First-principles data

AgGa2 (space group P-3m1, No. 164) by r2SCAN meta-GGA → color coordinate L* 91, CIELAB a* 1, b* value -3, C*ab 3
Ag2Te2S5 (space group Ima2, No. 46) by r2SCAN+rVV10 → C44 7.4 GPa, C55 3.4 GPa, C66 17.1 GPa
Ag4PoSe (space group Amm2) by r2SCAN meta-GGA → Ag 4d orbital occupancy per atom 9.9, barycentre of the filled part of the Ag 4d band referenced to the Fermi energy -4.31 eV, Po 6p orbital occupancy per atom 4.7, barycentre of the filled part of the Po 6p band referenced to the Fermi energy -2.80 eV, Se 4p orbital occupancy per atom 4.9, barycentre of the filled part of the Se 4p band referenced to the Fermi energy -3.45 eV
Ba3Al2Sb4 (space group C2/m) by r2SCAN+rVV10 → average Bader volume per Ba atom 30.2 Å3, average Bader volume per Al atom 12.7 Å3, average Bader volume per Sb atom 49.3 Å3
Fe8Ni2Ge (space group C2/m, No. 12) by r2SCAN meta-GGA → distance between the nearest iron and nickel atoms 2.45 Å, shortest Fe–Fe distance 2.47 Å, distance between the nearest iron and germanium atoms 2.53 Å
CdAl4Sb4S (space group R3m, No. 160) by r2SCAN+rVV10 → electron effective mass m* 0.21 m_e
Sm3Tl5 (space group Cmcm, No. 63) by r2SCAN meta-GGA → average Bader volume per Sm atom 21.6 Å3, average Bader volume per Tl atom 31.2 Å3
SrFeIrAs2 (space group I-4m2, No. 119) by r2SCAN meta-GGA → density of states at the Fermi energy including spin-orbit interaction 0.62 per eV per atom
SrGeV2O8 (space group P-3, No. 147) by r2SCAN meta-GGA → E_hull 27 meV atom⁻¹, cohesive energy (E_coh) 5.70 eV/atom, theoretical density 3.98 g/cm3
Co3Ir2 (space group P2/c, No. 13) by r2SCAN meta-GGA → average volume per atom 12.5 Å³/atom
Sr2Eu2Sb2O (space group I4/mmm, No. 139) by HSE06 hybrid DFT → computed band gap Eg 0.61 eV
Co(NH3)2Cl2 (space group C2/m, No. 12) by r2SCAN+U+rVV10 → net spin moment 0.00 μB/atom
Pt3TeO8 (space group P6_3mc, No. 186) by r2SCAN meta-GGA → G 29.8 GPa, Young's modulus (Y) 80.2 GPa, Poisson's ratio ν 0.35, theoretical density 9.12 g/cm3, bulk modulus (K) 52.2 GPa, Ranganathan–Ostoja-Starzewski anisotropy index 2.7
Sc5GeTe4 (space group I4/m) by r2SCAN meta-GGA → Drude plasma energy ħΩ_p 3.23 eV, root mean square (RMS) electron velocity on the Fermi surface 3.89 ×10⁵ m/s, ρ0 × λ 19.8 ×10⁻¹⁶ Ω m², lowest Drude plasma frequency 2.85 eV, maximum Drude plasma frequency 3.88 eV, ρλ product along the best axis 15.9 ×10⁻¹⁶ Ω m²
MnPt2Au (space group P4/mmm, No. 123) by r2SCAN meta-GGA → Mn 3d orbital occupancy per atom 5.5, barycentre of the filled part of the Mn 3d band referenced to the Fermi energy -2.99 eV, Pt 5d orbital occupancy per atom 9.1, barycentre of the filled part of the Pt 5d band referenced to the Fermi energy -2.93 eV, Au 5d orbital occupancy per atom 9.6, barycentre of the filled part of the Au 5d band referenced to the Fermi energy -4.72 eV
YbPS4 (space group I4_1/acd, No. 142) by r2SCAN meta-GGA → average Bader volume per Yb atom 15.2 Å3, average Bader volume per P atom 9.7 Å3, average Bader volume per S atom 27.9 Å3
K3CrO4 (space group Fmm2) by r2SCAN+U → mean Cr spin magnetic moment including the spin polarization it induces 1 μB
KBiSnBr6 (space group P4_2nm, No. 102) by r2SCAN+rVV10 → distance between the nearest bismuth and bromine atoms 2.86 Å, distance between the nearest tin and bromine atoms 2.92 Å, distance between the nearest potassium and bromine atoms 3.16 Å
KLaUS4 (space group Imma, No. 74) by r2SCAN+rVV10 shifted to the HSE06 gap → index of refraction along a at a wavelength of 589 nm 2.25, real part of the refractive index for E ∥ b at 589 nm 2.09, real part of the refractive index for E ∥ c at 589 nm 2.14
Nb3Ru4Sn (space group Pmma, No. 51) by r2SCAN meta-GGA → net spin moment 0.10 μB/atom
C14H32CaN10O16 (space group P-1, No. 2) by r2SCAN+rVV10 → average Bader volume per Ca atom 12.0 Å3, average Bader volume per C atom 6.5 Å3, average Bader volume per O atom 17.8 Å3, average Bader volume per N atom 13.5 Å3, average Bader volume per H atom 3.1 Å3
Y6Fe2Ge (space group Immm, No. 71) by r2SCAN meta-GGA → net spin moment 0.00 μB/atom
Fe3Co (space group P4/nmm) by r2SCAN meta-GGA → Re(ε) at 633 nm -2.1, Im(ε) at 633 nm 18
LiSc3Pu3S8 (space group R-3m, No. 166) by r2SCAN meta-GGA → distance between the nearest scandium and sulfur atoms 2.61 Å, distance between the nearest lithium and sulfur atoms 2.66 Å, distance between the nearest plutonium and sulfur atoms 2.77 Å